1. Sc2RuCo [P4/mmm], Mn substituting for Co, 1 in 8: PBEsol substitution energy 0.82 eV
2. B4PAs2Sb [Pmm2], S substituting for P, 1 in 8: vdW-DF3-opt2 (remark: doubtful: it includes the strain energy of another functional's geometry) substitution energy 1.73 eV
3. MgBe2S3 [Cc], (010) surface, 5.5 Å film: WC (remark: doubtful: it includes the strain energy of another functional's geometry) surface energy 0.83 J/m²
4. Ag4Zn5 [I4/mmm]: HSE06 (remark: doubtful: it includes the strain energy of another functional's geometry) energy of formation -0.04 eV per atom
5. MoSiGe [I4mm]: PET-MAD-S 1.6 (machine-learned potential) volume 14.1 Å³ per atom
6. Fe4TiSi3 [P4/mmm], neutral Si antisite on the Ti site (Si_Ti), 32-atom cell, μ_i = μ_i(pure element): PBEsol defect formation energy 0.82 eV
7. Ti5Ga2Sn [Fmmm]: r2SCAN density of states within about 0.4 eV of the Fermi level 1.163 states/eV per atom
8. Na3VO3S [R3c], vanadium-site Si (Si_V), 1 in every 4 substituted: HSE06 calculated widest gap near the Fermi level 3.506 eV, calculated gap between filled and empty levels 0.760 eV, net spin moment of the cell 1 μB, largest spin moment on one atom 0.386 μB